First-principles data

According to r2SCAN, alpha-ZnP2 (P4_32_12, #96) (calculated at 600 K) has a lattice thermal conductivity of 8.9 W/(m·K), an isotopically pure κph of 9.1 W/(m·K), a lattice thermal conductivity at a grain size of 100 nm of 3.6 W/(m·K), a lattice thermal diffusivity of 4.4 mm²/s, a heat capacity at constant volume (Cv) of 2.02 MJ/(m³ K) and an anharmonic phonon linewidth as a percentage of phonon frequency (weighted by heat capacity) of 1.8.

According to r2SCAN+rVV10, In1 Sb1 Se1 (Pm, #6) (calculated at 600 K) has a cubic anharmonic force as a percentage of the harmonic force at classical thermal displacements of 27, a % of heat-carrying phonon scattering from 4ph processes of 23 and a coherences' conductivity κC as a percentage of total lattice thermal conductivity of 3.